DFT results

TiRhSi in Pnma by PET-OMat-S (machine-learned potential) → Voigt–Reuss–Hill shear modulus 82.47 GPa, Young's modulus (Voigt–Reuss–Hill average) 214.8 GPa, Poisson's ratio ν_H in the Hill approximation 0.302, longitudinal acoustic velocity (polycrystalline average) 6.544 km/s, transverse wave speed c_T in a polycrystalline solid 3.482 km/s, Debye temperature from elastic constants 474.4 K
BiSb₃Se₄Te₂ in Cm, no. 8 by PET-OMat-S+D3(BJ) (machine-learned potential) → Voigt–Reuss–Hill shear modulus 19.38 GPa, Young's modulus (Voigt–Reuss–Hill average) 49.13 GPa, Poisson's ratio ν_H in the Hill approximation 0.267